DFT results

| Compound | Space group | System | Theory | Remark | Result |
|---|---|---|---|---|---|
| WNbS₄ | #187 | W_Nb⁰, 24 atoms/cell | GGA-PBE | doubtful | electronic density of states near the Fermi level (within about 0.4 eV) 0.287 states/eV per atom |
| NbVO₄ | #14 | Va_O⁰ (next to 1 Nb and 2 V), 36 atoms/cell | GGA-PBEsol | - | electronic density of states near the Fermi level (within about 0.4 eV) 0.458 states/eV per atom; spin polarisation near the Fermi level 49.35 %; total magnetization of the cell 13.44 μ_B; maximum spin magnetic moment on a single atom 1.357 μ_B |
| HfMgP₂ | #166 | Se_P, 1 out of 14 | GGA-PBE | - | electronic density of states near the Fermi level (within about 0.4 eV) 0.170 states/eV per atom |
| PdSeS | #29 | S_Se⁰, 24 atoms/cell | GGA-PBE | doubtful | electronic density of states near the Fermi level (within about 0.4 eV) 0.207 states/eV per atom |
| Ni7Si4 | P-6m2 | Al substituting for Si (3-fold site), 8.33% Al | GGA-PBE | doubtful: the average over energy may be far from the value at the Fermi level itself, and can even change the other way | electronic density of states near the Fermi level (within about 0.4 eV) 0.514 states/eV per atom |
| Sn6C5Ge | P3m1 | - | LDA (VWN) | - | electronic density of states near the Fermi level (within about 0.4 eV) 0.189 states/eV per atom |
| Ge₂SiC | #115 | Sb_Si, 1 out of 8 | r²SCAN | - | electronic density of states near the Fermi level (within about 0.4 eV) 0.117 states/eV per atom |
| cubic Laves phase Pd₂Sr | #227 | - | r²SCAN | - | electronic density of states near the Fermi level (within about 0.4 eV) 0.378 states/eV per atom |
| SnGe₃ | #115 | - | SCAN | - | electronic density of states near the Fermi level (within about 0.4 eV) 0.063 states/eV per atom |
| PbSi₃C₂Ge₂ | #35 | - | GGA-PBE | - | electronic density of states near the Fermi level (within about 0.4 eV) 0.288 states/eV per atom |
| rock-salt CeAs | - | v_Ce⁰, 32 atoms/cell | GGA-PBEsol | - | electronic density of states near the Fermi level (within about 0.4 eV) 4.035 states/eV per atom; spin polarisation near the Fermi level 48.21 %; maximum spin magnetic moment on a single atom 0.486 μ_B |
| WReS2Se2 | Pm | - | r2SCAN+rVV10 | - | electronic density of states near the Fermi level (within about 0.4 eV) 0.375 states/eV per atom |